Computed values

| formula | method | work of separation W<sub>sep</sub> [J m⁻²] | shortest interfacial contact distance [Å] | Φ(ZrTe<sub>3</sub>) − Φ(MoN) [eV] |
|---|---|---|---|---|
| film of ZrTe<sub>3</sub> (001) [P2<sub>1</sub>/m] on MoN (10-10) [P6<sub>3</sub>mc] | r²SCAN+rVV10 | 0.794 | 2.71 | 0.285 |